Computed values

HSE06 ΔSCF on r2SCAN+rVV10 geometries run on (111) facet of In2O3 in the bixbyite structure, hydroxylated to 3.4 bridging OH per nm², surface In atom (bonded to 5 O; 1.7 Å below the surface's top heavy atom; one of 3 alike) (remark: its calibration, in a metal, may not carry over) finished: EB(In 3d5/2) (E_vac = 0, calibrated to one experimental line) = 448.82 eV
r2SCAN ΔSCF on r2SCAN+rVV10 geometries run on InGaZnO4 (amorphous, bare surface), surface In atom (bonded to 4 O, and to I of the adsorbate; 1.1 Å below the adsorbate-free surface's top heavy atom) beside intact adsorbed SiH2I2, adsorption density 0.86 nm⁻² (remark: its lab check passed, but had no case like this; one small patch, and a learned potential made the glass; its calibration, in a metal, may not carry over; at best metastable, as a reacted form is lower) finished: BE(In 3d5/2) relative to E_vac of the surface prior to adsorption (single-line experimental calibration) = 450.00 eV